Simulation summary

two-atom system of uncharged Zn and Y in free space, lowest-energy state found, zero impact parameter, as a function of c.m. collision energy | scalar-relativistic Hartree-Fock (remark: not checked against measurements) | closest-approach distance at 1 eV: 2.503 Å | closest-approach distance at 3 eV: 2.107 Å | closest-approach distance at 10 eV: 1.712 Å | closest-approach distance at 30 eV: 1.379 Å | closest-approach distance at 100 eV: 1.063 Å | closest-approach distance at 300 eV: 0.819 Å
two-atom system of uncharged Sb and Pt in free space, lowest-energy state found, zero impact parameter, as a function of c.m. collision energy | scalar-relativistic MP2 (remark: not checked against measurements; lacks spin-orbit coupling, which matters here) | closest-approach distance at 1 eV: 1.879 Å | closest-approach distance at 3 eV: 1.823 Å | closest-approach distance at 10 eV: 1.693 Å | closest-approach distance at 30 eV: 1.512 Å | closest-approach distance at 100 eV: 1.264 Å
an isolated pair of neutral Mg and Zn atoms, lowest electronic state found, head-on collision, by centre-of-mass energy | scalar-relativistic CCSD(T) (remark: not checked against measurements) | closest-approach distance at 1 eV: 2.287 Å | closest-approach distance at 3 eV: 1.923 Å | closest-approach distance at 10 eV: 1.509 Å | closest-approach distance at 30 eV: 1.166 Å | closest-approach distance at 100 eV: 0.887 Å | closest-approach distance at 300 eV: 0.667 Å
two-atom system of uncharged Cl and Mn in free space, lowest-energy state found, zero impact parameter, as a function of c.m. collision energy | scalar-relativistic PBE0 (remark: not checked against measurements) | closest-approach distance at 1000 eV: 0.4726 Å | closest-approach distance at 3000 eV: 0.3148 Å
an isolated pair of neutral He and Rb atoms, lowest electronic state found, head-on collision, by centre-of-mass energy | scalar-relativistic MP2 (remark: not checked against measurements) | closest-approach distance at 1 eV: 1.967 Å | closest-approach distance at 3 eV: 1.644 Å | closest-approach distance at 10 eV: 1.292 Å | closest-approach distance at 30 eV: 0.955 Å | closest-approach distance at 100 eV: 0.642 Å | closest-approach distance at 300 eV: 0.4295 Å
two-atom system of uncharged Ni and In in free space, lowest-energy state found, zero impact parameter, as a function of c.m. collision energy | scalar-relativistic Hartree-Fock (remark: not checked against measurements) | closest-approach distance at 3 eV: 2.026 Å | closest-approach distance at 10 eV: 1.677 Å | closest-approach distance at 30 eV: 1.392 Å | closest-approach distance at 100 eV: 1.106 Å | closest-approach distance at 300 eV: 0.855 Å | closest-approach distance at 1000 eV: 0.617 Å
an isolated pair of neutral Re and Hg atoms, lowest electronic state found, head-on collision, by centre-of-mass energy | scalar-relativistic r²SCAN (remark: not checked against measurements) | closest-approach distance at 300 eV: 1.023 Å | closest-approach distance at 1000 eV: 0.781 Å | closest-approach distance at 3000 eV: 0.590 Å
two-atom system of uncharged Cr and Mn in free space, lowest-energy state found, zero impact parameter, as a function of c.m. collision energy | scalar-relativistic Hartree-Fock (remark: not checked against measurements) | closest-approach distance at 3 eV: 1.961 Å | closest-approach distance at 10 eV: 1.529 Å | closest-approach distance at 30 eV: 1.180 Å | closest-approach distance at 100 eV: 0.896 Å | closest-approach distance at 300 eV: 0.691 Å | closest-approach distance at 1000 eV: 0.510 Å
two-atom system of uncharged C and Ni in free space, lowest-energy state found, zero impact parameter, as a function of c.m. collision energy | scalar-relativistic CCSD(T) (remark: not checked against measurements) | closest-approach distance at 1000 eV: 0.3419 Å | closest-approach distance at 3000 eV: 0.2119 Å
an isolated pair of neutral Ti and Ba atoms, lowest electronic state found, head-on collision, by centre-of-mass energy | scalar-relativistic MP2 (remark: not checked against measurements; less sure, as one determinant describes the pair poorly) | closest-approach distance at 10 eV: 1.712 Å | closest-approach distance at 30 eV: 1.447 Å
two-atom system of uncharged K and Ag in free space, lowest-energy state found, zero impact parameter, as a function of c.m. collision energy | scalar-relativistic MP2 (remark: not checked against measurements) | closest-approach distance at 1 eV: 2.029 Å | closest-approach distance at 3 eV: 1.864 Å | closest-approach distance at 10 eV: 1.604 Å | closest-approach distance at 30 eV: 1.343 Å | closest-approach distance at 100 eV: 1.051 Å | closest-approach distance at 300 eV: 0.813 Å
two-atom system of uncharged I and Ir in free space, lowest-energy state found, zero impact parameter, as a function of c.m. collision energy | scalar-relativistic r²SCAN (remark: not checked against measurements) | closest-approach distance at 300 eV: 1.018 Å | closest-approach distance at 1000 eV: 0.764 Å | closest-approach distance at 3000 eV: 0.563 Å
an isolated pair of neutral Li and Xe atoms, lowest electronic state found, head-on collision, by centre-of-mass energy | scalar-relativistic r²SCAN (remark: not checked against measurements) | closest-approach distance at 1000 eV: 0.3426 Å | closest-approach distance at 3000 eV: 0.2079 Å
an isolated pair of neutral N and La atoms, lowest electronic state found, head-on collision, by centre-of-mass energy | scalar-relativistic Hartree-Fock (remark: not checked against measurements) | closest-approach distance at 3 eV: 1.430 Å | closest-approach distance at 10 eV: 1.301 Å | closest-approach distance at 30 eV: 1.135 Å | closest-approach distance at 100 eV: 0.915 Å | closest-approach distance at 300 eV: 0.682 Å | closest-approach distance at 1000 eV: 0.4605 Å
two-atom system of uncharged Lu and Os in free space, lowest-energy state found, zero impact parameter, as a function of c.m. collision energy | scalar-relativistic MP2 (remark: not checked against measurements; lacks spin-orbit coupling, which matters here; far from CCSD(T), as second order isn't enough) | closest-approach distance at 10 eV: 1.546 Å
two-atom system of uncharged V and Cs in free space, lowest-energy state found, zero impact parameter, as a function of c.m. collision energy | scalar-relativistic CCSD(T) (remark: not checked against measurements; less sure, as one determinant describes the pair poorly) | closest-approach distance at 1 eV: 2.314 Å | closest-approach distance at 3 eV: 2.040 Å | closest-approach distance at 10 eV: 1.738 Å | closest-approach distance at 30 eV: 1.455 Å
two-atom system of uncharged Se and In in free space, lowest-energy state found, zero impact parameter, as a function of c.m. collision energy | scalar-relativistic LDA (remark: not checked against measurements) | closest-approach distance at 1000 eV: 0.657 Å | closest-approach distance at 3000 eV: 0.4673 Å
an isolated pair of neutral As and Re atoms, lowest electronic state found, head-on collision, by centre-of-mass energy | scalar-relativistic PBE0 (remark: not checked against measurements) | closest-approach distance at 1000 eV: 0.670 Å | closest-approach distance at 3000 eV: 0.4963 Å
two-atom system of uncharged Ga and Nb in free space, lowest-energy state found, zero impact parameter, as a function of c.m. collision energy | scalar-relativistic LDA (remark: not checked against measurements) | closest-approach distance at 1000 eV: 0.611 Å | closest-approach distance at 3000 eV: 0.4335 Å
two-atom system of uncharged In and Ba in free space, lowest-energy state found, zero impact parameter, as a function of c.m. collision energy | scalar-relativistic CCSD(T) (remark: not checked against measurements) | closest-approach distance at 1 eV: 2.561 Å | closest-approach distance at 3 eV: 2.313 Å | closest-approach distance at 10 eV: 1.958 Å | closest-approach distance at 30 eV: 1.626 Å | closest-approach distance at 100 eV: 1.279 Å | closest-approach distance at 300 eV: 1.007 Å
two-atom system of uncharged Al and Br in free space, lowest-energy state found, zero impact parameter, as a function of c.m. collision energy | scalar-relativistic CCSD(T) (remark: not checked against measurements) | closest-approach distance at 1000 eV: 0.489 Å | closest-approach distance at 3000 eV: 0.3206 Å
two-atom system of uncharged He and Co in free space, lowest-energy state found, zero impact parameter, as a function of c.m. collision energy | scalar-relativistic LDA (remark: not checked against measurements) | closest-approach distance at 1000 eV: 0.2201 Å | closest-approach distance at 3000 eV: 0.1198 Å
two-atom system of uncharged Cr and Ta in free space, lowest-energy state found, zero impact parameter, as a function of c.m. collision energy | scalar-relativistic Hartree-Fock (remark: not checked against measurements; lacks spin-orbit coupling, which matters here) | closest-approach distance at 3 eV: 1.959 Å | closest-approach distance at 10 eV: 1.587 Å | closest-approach distance at 30 eV: 1.308 Å | closest-approach distance at 100 eV: 1.049 Å
two-atom system of uncharged Ge and Ba in free space, lowest-energy state found, zero impact parameter, as a function of c.m. collision energy | scalar-relativistic Hartree-Fock (remark: not checked against measurements) | closest-approach distance at 1000 eV: 0.669 Å | closest-approach distance at 3000 eV: 0.4722 Å
two-atom system of uncharged Be and C in free space, lowest-energy state found, zero impact parameter, as a function of c.m. collision energy | scalar-relativistic r²SCAN (remark: not checked against measurements) | closest-approach distance at 1 eV: 1.197 Å | closest-approach distance at 3 eV: 1.117 Å | closest-approach distance at 10 eV: 0.952 Å | closest-approach distance at 30 eV: 0.710 Å | closest-approach distance at 100 eV: 0.4543 Å | closest-approach distance at 300 eV: 0.2926 Å
an isolated pair of neutral K and V atoms, lowest electronic state found, head-on collision, by centre-of-mass energy | scalar-relativistic PBE0 (remark: not checked against measurements) | closest-approach distance at 1000 eV: 0.4806 Å | closest-approach distance at 3000 eV: 0.3195 Å
an isolated pair of neutral Xe and Os atoms, lowest electronic state found, head-on collision, by centre-of-mass energy | scalar-relativistic PBE0 (remark: not checked against measurements) | closest-approach distance at 300 eV: 1.021 Å | closest-approach distance at 1000 eV: 0.763 Å | closest-approach distance at 3000 eV: 0.562 Å
two-atom system of uncharged He and Bi in free space, lowest-energy state found, zero impact parameter, as a function of c.m. collision energy | scalar-relativistic ωB97M-V (remark: not checked against measurements; lacks spin-orbit coupling, which matters here) | closest-approach distance at 1 eV: 2.155 Å | closest-approach distance at 3 eV: 1.635 Å | closest-approach distance at 10 eV: 1.267 Å | closest-approach distance at 30 eV: 0.996 Å | closest-approach distance at 100 eV: 0.720 Å
isolated Pd⁰–Pd⁰ atom pair, lowest-energy state found, zero impact parameter, as a function of c.m. collision energy | scalar-relativistic LDA (remark: not checked against measurements) | closest-approach distance at 1000 eV: 0.697 Å | closest-approach distance at 3000 eV: 0.501 Å
an isolated pair of neutral Ge and Tc atoms, lowest electronic state found, head-on collision, by centre-of-mass energy | scalar-relativistic CCSD(T) (remark: not checked against measurements) | closest-approach distance at 1000 eV: 0.618 Å
two-atom system of uncharged Ti and La in free space, lowest-energy state found, zero impact parameter, as a function of c.m. collision energy | scalar-relativistic MP2 (remark: not checked against measurements; less sure, as one determinant describes the pair poorly; far from CCSD(T), as second order isn't enough) | closest-approach distance at 3 eV: 1.763 Å
two-atom system of uncharged Ne and Ba in free space, lowest-energy state found, zero impact parameter, as a function of c.m. collision energy | scalar-relativistic CCSD(T) (remark: not checked against measurements) | closest-approach distance at 1 eV: 2.248 Å | closest-approach distance at 3 eV: 1.942 Å | closest-approach distance at 10 eV: 1.611 Å | closest-approach distance at 30 eV: 1.294 Å | closest-approach distance at 100 eV: 0.985 Å | closest-approach distance at 300 eV: 0.753 Å